We ran HSE06 on r²SCAN geometries on an O atom (bonded to 1 In and 4 Zn; 3.13 Å from the defect) at an O vacancy (charge 0; the missing O was bonded to 2 In and 2 Zn; nearest metals Zn at 1.7 Å, In at 2.1 Å, In at 2.1 Å, Zn at 2.7 Å and Zn at 3.3 Å) in amorphous In-Zn oxide (In:Zn = 1:2) (remark: such values missed their lab check; a learned potential made the glass; it may ionize in a larger cell; the sign means little, as η is near 1) and found that its ¹⁷O quadrupole coupling constant (C_Q) is -1.73 MHz.
We ran PBEsol ΔSCF on r²SCAN+rVV10 geometries on a C atom (bonded to H, O and 2 C; C-O 1.42 Å, C-C 1.52 Å) of intact adsorbed Hf(OiPr)4 on bare Ru(0001) surface (coverage 0.63 × 10¹⁴ cm⁻²) (remark: its lab check passed, but had no case like this; a charge-transfer final state, so the main line may lie higher) and found that its C 1s core-level binding energy (CLBE, Fermi-level reference, aligned to one measured peak) is 286.33 eV.